DFT results

optB86b-vdW predicts that rhombohedral Cd4PbS4Se (R3m) has a hole mass (harmonic mean over directions) of 0.389 m_e.

HSE predicts that BaNiBiO6 (P312) has an energy of formation of -1.01 eV per atom.

r²SCAN gives Bi2O2Se (I4/mmm) (at 5 GPa) a shear modulus (Hill average) of 41.41 GPa, a Young's modulus (Hill average) of 110.4 GPa, an elastic constant C11 of 195.2 GPa, an elastic constant C12 of 99.28 GPa and an elastic constant C13 of 64.69 GPa. When Bi2O2Se (I4/mmm) at ambient pressure is measured, the Young's modulus is 59.9 GPa.

WC gives cubic Na3AuO (Pm-3m) a mean electron mass of 0.24 electron masses.

HSE predicts that In2Ga2AsP3 (C2) has a computed band gap of 1.61 eV.

OFR2 gives tetragonal BaCa2LaNi (P4/mmm) a computed band gap of 0.00 eV.

optPBE-vdW predicts that tetragonal Pt2AuCu3 (P4/mmm) has a volume of 14.4 Å³ per atom.

GGA-PBEsol predicts that tetragonal CrAu8 (I4/mmm) has a lowest optical phonon at the zone centre (negative if imaginary) of 64.44 cm⁻¹.

DD-RSH-CAM gives orthorhombic AuAlS2 (Pccm) a computed band gap of 3.08 eV.

GAM predicts that hexagonal Sc3Cu2Sn3 (P-62m) has a density of states within about 0.2 eV of the Fermi level of 0.652 states/eV per atom.

Stillinger-Weber (force field) predicts that tetragonal ZnHgTe2 (P-4m2) has a volume of 30.9 Å³ per atom.

MACE-MPA-0 (machine-learned potential) gives orthorhombic Na2Ag2TiSe4 (C222) a volume of 27.0 Å³ per atom.